DFT results

Hf2TiTe6 (hafnium titanium telluride) [C2/m] by DFT (LDA) -> DOS within ~0.2 eV of EF 0.364 states/eV per atom
Ag2CuInS4 [I-42m] by DFT (r2SCAN) (remark: doubtful: the average over energy may be far from the value at the Fermi level itself, and can even change the other way) -> DOS within ~0.2 eV of EF 0.695 states/eV per atom
A15 Zr3Au [Pm-3n], +3% (111) biaxial strain by DFT (r2SCAN) -> DOS within ~0.2 eV of EF 0.918 states/eV per atom, average in-plane stress (tensile positive) 4.207 GPa
SrMgPd2Hg [I-4m2] by DFT (LDA) -> DOS within ~0.2 eV of EF 0.373 states/eV per atom